Task: estimate the rev-vdW-DF2 result for the MoO₂(acac)2* to MoO(acac)2* + O* conversion on the (321) surface of molybdenum precovered with 5.4 silicon atoms per nm² (1.67 nm² cell, acac: acetylacetonate) (remark: this method missed its lab check on clean surfaces' barriers).
Answer: forward barrier Ea,fwd, referenced to the adsorbed reactant 0.16 eV and transition-state energy relative to the gas-phase reactant -3.85 eV

Q: What does optB88-vdW//rev-vdW-DF2 give for the reaction Rh(EtCp)(chd)* → Rh(chd)* + (EtCp)* on Rh(111) precovered with 5.7 NH per nm² (1.57 nm² cell, chd: 1,3-cyclohexadiene) (remark: the same calculation in rev-vdW-DF2 missed its lab check on clean surfaces' barriers; DFT didn't follow the whole path)?
A: The forward barrier Ea,fwd, referenced to the adsorbed reactant is 1.86 eV and the transition-state energy relative to the gas-phase reactant is 0.64 eV.

Q: What does rev-vdW-DF2 give for the reaction Ru(C2H5)Cp(CO)2* → Ru(C2H5)(CO)2* + (Cp)* on Ru(0001) precovered with 1.9 (Cp) per nm² (in-plane cell area 1.59 nm²) (remark: this method missed its lab check on clean surfaces' barriers; DFT didn't follow the whole path)?
A: The forward barrier Ea,fwd, referenced to the adsorbed reactant is 0.89 eV and the transition-state energy relative to the gas-phase reactant is -1.91 eV.

Task: estimate the RPBE//rev-vdW-DF2 result for NH₂NH* → NHNH* + H* on Ir(100).
Answer: forward barrier Ea,fwd, referenced to the adsorbed reactant 0.80 eV

Task: estimate the r2SCAN+rVV10//rev-vdW-DF2 result for the surface reaction Co(CH₂CHCH₂)(CO)₃(a) → Co(CO)₃(a) + CH₂CHCH₂(a) on Si-terminated CoSi₂(111) with H preadsorbed at 8.1 atoms nm⁻² (in-plane cell area 1.49 nm²) (remark: the same calculation in rev-vdW-DF2 missed its lab check on clean surfaces' barriers; the layer has a lower arrangement that the search missed; a lower path may have been missed).
Answer: forward barrier Ea,fwd, referenced to the adsorbed reactant 0.53 eV